First-principles data

amorphous In-Ga oxide (In:Ga = 1:5), Ga atom (with a share of the trapped electrons; neighbours O at 1.87, 1.88 and 1.93 Å; nearest metal Ga at 2.41 Å; 3.5 Å from the defect) at interstitial H (charge -1; as a hydroxyl; nearest metals Ga at 2.3 Å, Ga at 2.5 Å, Ga at 2.6 Å, Ga at 2.7 Å and Ga at 2.9 Å) | HSE06 on r2SCAN geometries (remark: such values missed their lab check; a learned potential made the glass; metals trap two of the electrons, and in HSE06 such forms are almost never as stable as charge +1; includes a lasting rearrangement of the glass) | C_Q(⁷¹Ga): -20.9 MHz | asymmetry parameter of the nuclear quadrupole interaction: 0.64
amorphous indium gallium zinc oxide with an atomic ratio of In:Ga:Zn = 1:1:2, O atom (bonded to 2 In and 2 Zn; 3.05 Å from the defect) at an O vacancy holding one H (charge -1; as H on metal; the missing O was bonded to 1 In, 1 Ga and 2 Zn; nearest metals In at 1.7 Å, Zn at 2.1 Å, Zn at 2.2 Å, Ga at 2.6 Å and Ga at 3.5 Å) | DFT-r2SCAN (remark: not checked against measurements; a learned potential made the glass; metals trap two of the electrons, and in HSE06 such forms are almost never as stable as charge +1; without the cell's charged background, about 0.2 eV higher per unit of positive charge; with the core hole its sign may differ) | ΔEB(O 1s, initial state) with respect to the pristine-film O average: 0.17 eV | O 1s binding energy shift in the initial-state approximation, relative to the same atom without the defect: -0.28 eV
hydroxylated hexagonal La2O3(0001), with 10.0 OH per nm², reaction O-H* + O-ZrCl3* → (O)2ZrCl2* + HCl (later ligand exchange; following O-H* + ZrCl4 → O-ZrCl3* + HCl; the grafted Zr is bonded to one O and two OH of the surface), 1.20 nm² cell | RPBE//r2SCAN+rVV10 (remark: not checked against measurements) | energy of reaction to the separated products, best of the sites examined: 1.20 eV
W (space group Im3̄m, #229), step along the [01̄1] direction, of the type produced by an offcut toward (100), on the (211)-oriented surface, vicinal model: unreconstructed (411), single-height steps, terrace width = 4.6 Å | LDA on rescaled PBEsol geometries (remark: the same calculation in r2SCAN+rVV10 missed its lab check; depends on the convention for the terraces' area, here their perpendicular projection) | energy to form one repeat length of step edge: 594 meV | step energy per unit length: 133.7 meV/Å